ScCuAl2 in P4/mmm by HSE06 -> elastic-constant Debye temperature T<sub>D</sub> 510.2 K
CrSn<sub>2</sub> in I4/mmm by optB88-vdW -> elastic-constant Debye temperature T<sub>D</sub> 318.3 K
ordered Sb<sub>2</sub>S<sub>2.5</sub>Te<sub>0.5</sub> in C2/m by PBEsol -> elastic-constant Debye temperature T<sub>D</sub> 164.9 K
Fe4RuIrAl6 in I4/mmm by r2SCAN (remark: doubtful) -> elastic-constant Debye temperature T<sub>D</sub> 345.5 K
Al<sub>2</sub>STe<sub>2</sub> in Imm2 by HISS -> elastic-constant Debye temperature T<sub>D</sub> 229.4 K
Ga4Sn2TeS in I-4 by LDA -> elastic-constant Debye temperature T<sub>D</sub> 253.6 K
BaAu in P6<sub>3</sub>/mmc by HSE06 -> elastic-constant Debye temperature T<sub>D</sub> 136.3 K
gamma-TiAl in P4/mmm by r2SCAN -> elastic-constant Debye temperature T<sub>D</sub> 584.2 K
HfIrCu in Cmcm by PBEsol -> elastic-constant Debye temperature T<sub>D</sub> 291.7 K
MgZn3TeSe3 in Pm by PBEsol -> elastic-constant Debye temperature T<sub>D</sub> 245.2 K
Cs<sub>2</sub>AuH<sub>5</sub> in I4mm by PBEsol+D3 -> elastic-constant Debye temperature T<sub>D</sub> 129.4 K
VWB<sub>4</sub> in Immm by r2SCAN -> elastic-constant Debye temperature T<sub>D</sub> 756.9 K
LaPtTe in P-6m2 by PBEsol -> elastic-constant Debye temperature T<sub>D</sub> 236.3 K
Na<sub>2</sub>AuH<sub>5</sub> in I4mm by PBEsol -> elastic-constant Debye temperature T<sub>D</sub> 248.7 K
Au2AgPd3In2 in C222 by PBEsol -> elastic-constant Debye temperature T<sub>D</sub> 208.3 K
NaTlS in P3m1 by HSE06 -> elastic-constant Debye temperature T<sub>D</sub> 106.7 K
Y2AgGa in P4/mmm by PBEsol -> elastic-constant Debye temperature T<sub>D</sub> 268.0 K
AuGaSnS<sub>4</sub> in I-4 by PBEsol -> elastic-constant Debye temperature T<sub>D</sub> 200.7 K
Pb3CdS2Se2 in R-3m by PBEsol -> elastic-constant Debye temperature T<sub>D</sub> 199.2 K
TaAgCu<sub>2</sub> in P4/mmm by PBEsol -> elastic-constant Debye temperature T<sub>D</sub> 271.8 K
HfTa2C2 in Immm by PBEsol -> elastic-constant Debye temperature T<sub>D</sub> 447.2 K
MgPbSe2 in P-3m1 by optB88-vdW -> elastic-constant Debye temperature T<sub>D</sub> 232.8 K
Sr4B2O6BrCl in P3m1 by PBEsol -> elastic-constant Debye temperature T<sub>D</sub> 344.7 K
In<sub>2</sub>Al<sub>2</sub>NSb<sub>3</sub> in Pmm2 by PBEsol -> elastic-constant Debye temperature T<sub>D</sub> 228.0 K